{"formula": "Sr2PdCuAs4", "sg": "Amm2", "xc": "r2SCAN", "stiffness coefficient c44 [GPa]": 39.8, "stiffness coefficient c55 [GPa]": 26.0, "stiffness coefficient c66 [GPa]": 17.3}
{"formula": "BaSr2Zn9", "sg": "R-3m", "xc": "r2SCAN", "modulus of rigidity [GPa]": 21.4, "Young's modulus [GPa]": 55.8, "transverse contraction ratio": 0.31, "density [g cm⁻³]": 5.95, "bulk modulus [GPa]": 48.3, "A^U": 0.44}
{"formula": "Na2Ni(CN)4·3H2O", "sg": "P-1", "xc": "r²SCAN+rVV10", "calculated minimum direct band gap [eV]": 2.27}
{"formula": "CsRb2NpCl6", "sg": "P21/c", "xc": "r²SCAN+U", "Np local moment [μ_B]": 3.70}
{"formula": "ordered RuSn0.5Si0.5", "sg": "P4/mmm", "xc": "r2SCAN", "modulus of rigidity [GPa]": 67.2, "Young's modulus [GPa]": 183, "transverse contraction ratio": 0.36, "density [g cm⁻³]": 10, "bulk modulus [GPa]": 221, "A^U": 1.4}
{"formula": "Nb2IrGa3", "sg": "P63/mmc", "xc": "r2SCAN", "minimum Ga–Ga interatomic distance [Å]": 2.49, "nearest-neighbour Ir–Ga distance [Å]": 2.52, "minimum Nb–Nb interatomic distance [Å]": 2.82}
{"formula": "C18H22Cl4N6O4Pt", "sg": "P-1", "xc": "HSE06", "calculated energy gap [eV]": 3.26}
{"formula": "LaYAsTe", "sg": "R3m", "xc": "r²SCAN+rVV10", "spectral reflectance R(λ) at 450 nm [%]": 31, "spectral reflectance R(λ) at 550 nm [%]": 27, "spectral reflectance R(λ) at 633 nm [%]": 21, "spectral reflectance R(λ) at 650 nm [%]": 19}
{"formula": "Ba4MgIn2", "sg": "R-3m", "xc": "r2SCAN", "resistivity–mean free path product along the worst axis [×10⁻¹⁶ Ω m²]": 42.5}
{"formula": "PbWF5", "sg": "C2/c", "xc": "HSE06", "calculated energy gap [eV]": 2.64}
{"formula": "PrRu4B4", "sg": "I41/acd", "xc": "r2SCAN", "stiffness coefficient c11 [GPa]": 427, "stiffness coefficient c12 [GPa]": 143, "stiffness coefficient c13 [GPa]": 172, "stiffness coefficient c33 [GPa]": 412, "stiffness coefficient c44 [GPa]": 116, "stiffness coefficient c66 [GPa]": 89.7}
{"formula": "La3NiPt2ZnSn2", "sg": "Amm2", "xc": "r2SCAN", "absorption cross section per unit volume of a small sphere in water from 400 to 700 nm [μm²/μm³]": 16, "absorption cross section per unit volume of a small sphere in water from 700 to 1350 nm [μm²/μm³]": 4.6}
{"formula": "ZrAu6Al2", "sg": "P-3m1", "xc": "r2SCAN", "plasma energy ħω_p [eV]": 4.69, "rms Fermi velocity ⟨v_F²⟩^(1/2) [×10⁵ m/s]": 5.94, "ρλ [×10⁻¹⁶ Ω m²]": 14.5, "smallest principal plasma frequency [eV]": 3.45, "largest principal plasma frequency [eV]": 5.20, "figure of merit ρλ along the optimal transport axis [×10⁻¹⁶ Ω m²]": 12.2}
{"formula": "KNaPdTe2", "sg": "Cmc21", "xc": "r²SCAN+rVV10", "volume per atom [Å^3/atom]": 29.6}
{"formula": "YbSe2", "sg": "P4/nmm", "xc": "r2SCAN", "L* value": 80, "CIELAB a* (+ red, − green)": -5, "CIELAB yellow-blue coordinate b*": 25, "C* value in CIELAB color space": 26}
{"formula": "PdPt5Te12", "sg": "C2/m", "xc": "r²SCAN+rVV10", "partial DOS of Pd 4d states at EF per eV and Pd atom": 0.58, "partial DOS of Pt 5d states at EF per eV and Pt atom": 0.21, "partial DOS of Te 5s states at EF per eV and Te atom": 0.021, "partial DOS of Te 5p states at EF per eV and Te atom": 0.37}
{"formula": "ordered NaIn0.75Al0.25Se2", "sg": "R-3m", "xc": "r2SCAN", "volume per atom [Å^3/atom]": 23.4}
{"formula": "La2PdGa10", "sg": "I4/mmm", "xc": "r2SCAN", "real permittivity ε′ at 633 nm": -4.7, "ε2 at 633 nm": 29}
{"formula": "YMgZn2", "sg": "P63/mmc", "xc": "r2SCAN", "plasma energy ħω_p [eV]": 3.60, "rms Fermi velocity ⟨v_F²⟩^(1/2) [×10⁵ m/s]": 5.92, "ρλ [×10⁻¹⁶ Ω m²]": 23.8, "smallest principal plasma frequency [eV]": 2.88, "largest principal plasma frequency [eV]": 4.72, "figure of merit ρλ along the optimal transport axis [×10⁻¹⁶ Ω m²]": 14.2}
{"formula": "Cs2Np2Se5", "sg": "Cmce", "xc": "r²SCAN+rVV10", "calculated energy gap [eV]": 0.00}
{"formula": "K3MnN3", "sg": "C2/m", "xc": "r2SCAN", "average QTAIM atomic volume of K [Å3]": 19.6, "average QTAIM atomic volume of Mn [Å3]": 8.9, "average QTAIM atomic volume of N [Å3]": 18.7}
{"formula": "Ba3MnN3", "sg": "P63/m", "xc": "r2SCAN", "relative change in magnetic moment per unit volumetric strain, (dM/M)/(dV/V)": 0.00, "bulk modulus [GPa]": 36.4}
{"formula": "Zr3Fe8Ge", "sg": "R3m", "xc": "r2SCAN", "magnetic moment [μB/atom]": 1.33}
{"formula": "Tl2MgVF6", "sg": "Fm-3m", "xc": "r²SCAN+U", "spontaneous magnetization [T]": 0.25}
{"formula": "EuO2", "sg": "C2/m", "xc": "r2SCAN", "magnetic moment [μB/atom]": 0.00}
{"formula": "UNpFeIr", "sg": "F-43m", "xc": "r2SCAN", "spectral reflectance R(λ) at 450 nm [%]": 63, "spectral reflectance R(λ) at 550 nm [%]": 62, "spectral reflectance R(λ) at 633 nm [%]": 63, "spectral reflectance R(λ) at 650 nm [%]": 63}
{"formula": "Mg2In2Se4S", "sg": "P-3m1", "xc": "r²SCAN+rVV10", "average Bader charge of Mg [e]": 1.69, "average Bader charge of In [e]": 1.12, "average Bader charge of Se [e]": -0.99, "average Bader charge of S [e]": -1.67}
{"formula": "Nb4NiInC2", "sg": "P-6m2", "xc": "r2SCAN", "nearest-neighbour Nb–C distance [Å]": 2.19, "nearest-neighbour Nb–Ni distance [Å]": 2.65, "nearest-neighbour Nb–In distance [Å]": 3.03}
{"formula": "KBaOsO4", "sg": "I4mm", "xc": "r2SCAN", "ΔEf [eV/atom]": -1.93}
{"formula": "Mg2Pt3CuSi4", "sg": "P-4m2", "xc": "r2SCAN", "volume per atom [Å^3/atom]": 15.9}
{"formula": "Sr5PbO6", "sg": "C2/m", "xc": "r2SCAN", "Vzz at the Pb nucleus [×10²¹ V/m²]": 0.72, "Pb quadrupolar asymmetry parameter ηQ": 0.19}
{"formula": "BiIn3Te4", "sg": "Immm", "xc": "r²SCAN+rVV10", "partial DOS of Bi 6s states at EF per eV and Bi atom": 0.025, "partial DOS of Bi 6p states at EF per eV and Bi atom": 0.67, "partial DOS of In 5s states at EF per eV and In atom": 0.44, "partial DOS of In 5p states at EF per eV and In atom": 0.18, "partial DOS of Te 5s states at EF per eV and Te atom": 0.036, "partial DOS of Te 5p states at EF per eV and Te atom": 0.48}